DFT results

Crystal & Case & Functional & Remark & Energy with respect to surface-adsorbed H [eV] \\
\hline
subsurface hydrogen occupying an interstitial position in Pt(111) & most favorable subsurface site in the 2.15–4.3 Å depth range for the most weakly adsorbed atom at a coverage of 10.6 H atoms per nm² (5 per supercell), the rest left on the surface & RPBE on rescaled rev-vdW-DF2 geometries & the same calculation in rev-vdW-DF2 missed its lab check on pure metals & 0.81 \\